First-principles data

Au<sub>10</sub>Al<sub>2</sub>Bi (Fmmm) | DFT-r2SCAN | plasma frequency ω<sub>p</sub>: 5.13 eV | RMS Fermi velocity: 7.97 ×10⁵ m/s | figure of merit ρ<sub>0λ</sub>: 15.8 ×10⁻¹⁶ Ω m² | smallest intraband plasma frequency: 4.52 eV | largest intraband plasma frequency: 5.51 eV | product of bulk resistivity and mean free path (ρ<sub>0λ</sub>) along the optimal axis: 13.4 ×10⁻¹⁶ Ω m²
AgZn<sub>3</sub> (Cmcm) | DFT-r2SCAN | plasma frequency ω<sub>p</sub>: 8.50 eV | RMS Fermi velocity: 14.0 ×10⁵ m/s | figure of merit ρ<sub>0λ</sub>: 9.74 ×10⁻¹⁶ Ω m² | smallest intraband plasma frequency: 8.25 eV | largest intraband plasma frequency: 8.72 eV | product of bulk resistivity and mean free path (ρ<sub>0λ</sub>) along the optimal axis: 9.15 ×10⁻¹⁶ Ω m²